crystal  case  functional  remark  result
an isolated pair of neutral Mg and Cu atoms  lowest electronic state found, head-on collision, by centre-of-mass energy  scalar-relativistic MP2  not checked against measurements  minimum internuclear distance at a collision energy of 1000 eV 0.4403 Å; minimum internuclear distance at a collision energy of 3000 eV 0.291 Å
isolated system of one neutral helium atom and one neutral iridium atom  b = 0 trajectory on the lowest electronic state found, as a function of relative translational energy  scalar-relativistic MP2  not checked against measurements; lacks spin-orbit coupling, which matters here  minimum internuclear distance at a collision energy of 1 eV 1.704 Å; minimum internuclear distance at a collision energy of 3 eV 1.302 Å; minimum internuclear distance at a collision energy of 10 eV 1.083 Å; minimum internuclear distance at a collision energy of 30 eV 0.883 Å; minimum internuclear distance at a collision energy of 100 eV 0.659 Å
isolated system of one neutral phosphorus atom and one neutral chromium atom  b = 0 trajectory on the lowest electronic state found, as a function of relative translational energy  scalar-relativistic CCSD(T)  not checked against measurements  minimum internuclear distance at a collision energy of 1 eV 1.663 Å; minimum internuclear distance at a collision energy of 3 eV 1.571 Å; minimum internuclear distance at a collision energy of 10 eV 1.392 Å; minimum internuclear distance at a collision energy of 100 eV 0.909 Å; minimum internuclear distance at a collision energy of 300 eV 0.688 Å; minimum internuclear distance at a collision energy of 1000 eV 0.4539 Å
an isolated pair of neutral He and O atoms  lowest electronic state found, head-on collision, by centre-of-mass energy  scalar-relativistic LDA  not checked against measurements  minimum internuclear distance at a collision energy of 1000 eV 0.1224 Å; minimum internuclear distance at a collision energy of 3000 eV 0.0556 Å
isolated system of one neutral iron atom and one neutral rubidium atom  b = 0 trajectory on the lowest electronic state found, as a function of relative translational energy  scalar-relativistic CCSD(T)  not checked against measurements  minimum internuclear distance at a collision energy of 3000 eV 0.3999 Å
an isolated pair of neutral Ni and Rb atoms  lowest electronic state found, head-on collision, by centre-of-mass energy  scalar-relativistic LDA  not checked against measurements  minimum internuclear distance at a collision energy of 1 eV 1.695 Å; minimum internuclear distance at a collision energy of 3 eV 1.604 Å; minimum internuclear distance at a collision energy of 10 eV 1.441 Å; minimum internuclear distance at a collision energy of 30 eV 1.245 Å; minimum internuclear distance at a collision energy of 100 eV 1.005 Å; minimum internuclear distance at a collision energy of 300 eV 0.798 Å
an isolated pair of neutral H and Mn atoms  lowest electronic state found, head-on collision, by centre-of-mass energy  scalar-relativistic CCSD(T)  not checked against measurements; less sure, as one determinant describes the pair poorly  minimum internuclear distance at a collision energy of 1 eV 1.152 Å; minimum internuclear distance at a collision energy of 3 eV 1.036 Å
isolated neutral Ba–Ba atom pair  b = 0 trajectory on the lowest electronic state found, as a function of relative translational energy  scalar-relativistic r2SCAN  not checked against measurements  minimum internuclear distance at a collision energy of 1000 eV 0.753 Å; minimum internuclear distance at a collision energy of 3000 eV 0.539 Å
an isolated pair of neutral Si and Ta atoms  lowest electronic state found, head-on collision, by centre-of-mass energy  scalar-relativistic LDA  not checked against measurements  minimum internuclear distance at a collision energy of 300 eV 0.789 Å; minimum internuclear distance at a collision energy of 1000 eV 0.559 Å; minimum internuclear distance at a collision energy of 3000 eV 0.3909 Å
isolated system of one neutral lithium atom and one neutral cesium atom  b = 0 trajectory on the lowest electronic state found, as a function of relative translational energy  scalar-relativistic r2SCAN  not checked against measurements  minimum internuclear distance at a collision energy of 1 eV 2.358 Å; minimum internuclear distance at a collision energy of 3 eV 1.908 Å; minimum internuclear distance at a collision energy of 10 eV 1.495 Å; minimum internuclear distance at a collision energy of 30 eV 1.149 Å; minimum internuclear distance at a collision energy of 100 eV 0.801 Å; minimum internuclear distance at a collision energy of 300 eV 0.558 Å
isolated system of one neutral cobalt atom and one neutral barium atom  b = 0 trajectory on the lowest electronic state found, as a function of relative translational energy  scalar-relativistic r2SCAN  not checked against measurements; r2SCAN's free Co atom has a configuration that isn't the lowest in CCSD(T)  minimum internuclear distance at a collision energy of 1 eV 1.732 Å; minimum internuclear distance at a collision energy of 3 eV 1.650 Å; minimum internuclear distance at a collision energy of 10 eV 1.497 Å; minimum internuclear distance at a collision energy of 30 eV 1.306 Å; minimum internuclear distance at a collision energy of 100 eV 1.070 Å
an isolated pair of neutral Y and In atoms  lowest electronic state found, head-on collision, by centre-of-mass energy  scalar-relativistic ωB97M-V  not checked against measurements  minimum internuclear distance at a collision energy of 1000 eV 0.692 Å; minimum internuclear distance at a collision energy of 3000 eV 0.4871 Å
isolated system of one neutral fluorine atom and one neutral yttrium atom  b = 0 trajectory on the lowest electronic state found, as a function of relative translational energy  scalar-relativistic r2SCAN  not checked against measurements  minimum internuclear distance at a collision energy of 1000 eV 0.4467 Å; minimum internuclear distance at a collision energy of 3000 eV 0.2917 Å
isolated system of one neutral fluorine atom and one neutral argon atom  b = 0 trajectory on the lowest electronic state found, as a function of relative translational energy  scalar-relativistic LDA  not checked against measurements  minimum internuclear distance at a collision energy of 1 eV 1.630 Å; minimum internuclear distance at a collision energy of 3 eV 1.475 Å; minimum internuclear distance at a collision energy of 10 eV 1.225 Å; minimum internuclear distance at a collision energy of 30 eV 0.986 Å; minimum internuclear distance at a collision energy of 100 eV 0.760 Å; minimum internuclear distance at a collision energy of 300 eV 0.569 Å
isolated system of one neutral oxygen atom and one neutral barium atom  b = 0 trajectory on the lowest electronic state found, as a function of relative translational energy  scalar-relativistic LDA  not checked against measurements  minimum internuclear distance at a collision energy of 1000 eV 0.4755 Å; minimum internuclear distance at a collision energy of 3000 eV 0.3112 Å
isolated system of one neutral manganese atom and one neutral lanthanum atom  b = 0 trajectory on the lowest electronic state found, as a function of relative translational energy  scalar-relativistic CCSD(T)  not checked against measurements; less sure, as one determinant describes the pair poorly  minimum internuclear distance at a collision energy of 1 eV 1.921 Å; minimum internuclear distance at a collision energy of 3 eV 1.744 Å
isolated system of one neutral silicon atom and one neutral rhodium atom  b = 0 trajectory on the lowest electronic state found, as a function of relative translational energy  scalar-relativistic r2SCAN  not checked against measurements  minimum internuclear distance at a collision energy of 1000 eV 0.528 Å; minimum internuclear distance at a collision energy of 3000 eV 0.358 Å
an isolated pair of neutral Rb and Ir atoms  lowest electronic state found, head-on collision, by centre-of-mass energy  scalar-relativistic LDA  not checked against measurements  minimum internuclear distance at a collision energy of 300 eV 0.941 Å; minimum internuclear distance at a collision energy of 1000 eV 0.701 Å; minimum internuclear distance at a collision energy of 3000 eV 0.515 Å
isolated system of one neutral fluorine atom and one neutral rhodium atom  b = 0 trajectory on the lowest electronic state found, as a function of relative translational energy  scalar-relativistic PBE0  not checked against measurements  minimum internuclear distance at a collision energy of 1000 eV 0.4646 Å; minimum internuclear distance at a collision energy of 3000 eV 0.3034 Å
an isolated pair of neutral Cl and Y atoms  lowest electronic state found, head-on collision, by centre-of-mass energy  scalar-relativistic r2SCAN  not checked against measurements  minimum internuclear distance at a collision energy of 1000 eV 0.538 Å; minimum internuclear distance at a collision energy of 3000 eV 0.3655 Å
isolated system of one neutral neon atom and one neutral zirconium atom  b = 0 trajectory on the lowest electronic state found, as a function of relative translational energy  scalar-relativistic MP2  not checked against measurements  minimum internuclear distance at a collision energy of 3000 eV 0.3052 Å
isolated system of one neutral iron atom and one neutral tantalum atom  b = 0 trajectory on the lowest electronic state found, as a function of relative translational energy  scalar-relativistic CCSD(T)  not checked against measurements; lacks spin-orbit coupling, which matters here  minimum internuclear distance at a collision energy of 10 eV 1.397 Å; minimum internuclear distance at a collision energy of 30 eV 1.239 Å; minimum internuclear distance at a collision energy of 100 eV 1.033 Å
an isolated pair of neutral B and Cs atoms  lowest electronic state found, head-on collision, by centre-of-mass energy  scalar-relativistic PBE0  not checked against measurements  minimum internuclear distance at a collision energy of 1 eV 1.933 Å; minimum internuclear distance at a collision energy of 3 eV 1.750 Å; minimum internuclear distance at a collision energy of 10 eV 1.471 Å; minimum internuclear distance at a collision energy of 30 eV 1.202 Å; minimum internuclear distance at a collision energy of 100 eV 0.897 Å; minimum internuclear distance at a collision energy of 300 eV 0.639 Å
isolated system of one neutral neon atom and one neutral manganese atom  b = 0 trajectory on the lowest electronic state found, as a function of relative translational energy  scalar-relativistic r2SCAN  not checked against measurements  minimum internuclear distance at a collision energy of 1000 eV 0.403 Å; minimum internuclear distance at a collision energy of 3000 eV 0.2541 Å
isolated system of one neutral tellurium atom and one neutral rhenium atom  b = 0 trajectory on the lowest electronic state found, as a function of relative translational energy  scalar-relativistic ωB97M-V  not checked against measurements  minimum internuclear distance at a collision energy of 1000 eV 0.752 Å; minimum internuclear distance at a collision energy of 3000 eV 0.554 Å
isolated system of one neutral carbon atom and one neutral strontium atom  b = 0 trajectory on the lowest electronic state found, as a function of relative translational energy  scalar-relativistic PBE0  not checked against measurements  minimum internuclear distance at a collision energy of 1000 eV 0.3929 Å; minimum internuclear distance at a collision energy of 3000 eV 0.2453 Å
isolated system of one neutral oxygen atom and one neutral tungsten atom  b = 0 trajectory on the lowest electronic state found, as a function of relative translational energy  scalar-relativistic r2SCAN  not checked against measurements; lacks spin-orbit coupling, which matters here  minimum internuclear distance at a collision energy of 1 eV 1.298 Å; minimum internuclear distance at a collision energy of 3 eV 1.268 Å; minimum internuclear distance at a collision energy of 10 eV 1.189 Å; minimum internuclear distance at a collision energy of 30 eV 1.058 Å; minimum internuclear distance at a collision energy of 100 eV 0.863 Å
an isolated pair of neutral As and Br atoms  lowest electronic state found, head-on collision, by centre-of-mass energy  scalar-relativistic r2SCAN  not checked against measurements  minimum internuclear distance at a collision energy of 1 eV 1.788 Å; minimum internuclear distance at a collision energy of 3 eV 1.713 Å; minimum internuclear distance at a collision energy of 10 eV 1.557 Å; minimum internuclear distance at a collision energy of 30 eV 1.347 Å; minimum internuclear distance at a collision energy of 100 eV 1.070 Å; minimum internuclear distance at a collision energy of 300 eV 0.824 Å
an isolated pair of neutral Ni and Zr atoms  lowest electronic state found, head-on collision, by centre-of-mass energy  scalar-relativistic PBE0  not checked against measurements  minimum internuclear distance at a collision energy of 1 eV 1.659 Å; minimum internuclear distance at a collision energy of 3 eV 1.577 Å; minimum internuclear distance at a collision energy of 10 eV 1.422 Å; minimum internuclear distance at a collision energy of 30 eV 1.236 Å; minimum internuclear distance at a collision energy of 100 eV 1.005 Å; minimum internuclear distance at a collision energy of 300 eV 0.799 Å
isolated system of one neutral krypton atom and one neutral gold atom  b = 0 trajectory on the lowest electronic state found, as a function of relative translational energy  scalar-relativistic Hartree-Fock  not checked against measurements  minimum internuclear distance at a collision energy of 1 eV 2.480 Å; minimum internuclear distance at a collision energy of 3 eV 2.103 Å; minimum internuclear distance at a collision energy of 10 eV 1.770 Å; minimum internuclear distance at a collision energy of 30 eV 1.493 Å; minimum internuclear distance at a collision energy of 100 eV 1.200 Å; minimum internuclear distance at a collision energy of 300 eV 0.955 Å
isolated system of one neutral calcium atom and one neutral xenon atom  b = 0 trajectory on the lowest electronic state found, as a function of relative translational energy  scalar-relativistic CCSD(T)  not checked against measurements  minimum internuclear distance at a collision energy of 1 eV 2.740 Å; minimum internuclear distance at a collision energy of 3 eV 2.335 Å; minimum internuclear distance at a collision energy of 10 eV 1.935 Å; minimum internuclear distance at a collision energy of 30 eV 1.576 Å; minimum internuclear distance at a collision energy of 100 eV 1.195 Å; minimum internuclear distance at a collision energy of 300 eV 0.885 Å
isolated system of one neutral lithium atom and one neutral potassium atom  b = 0 trajectory on the lowest electronic state found, as a function of relative translational energy  scalar-relativistic CCSD(T)  not checked against measurements  minimum internuclear distance at a collision energy of 1000 eV 0.2439 Å; minimum internuclear distance at a collision energy of 3000 eV 0.1283 Å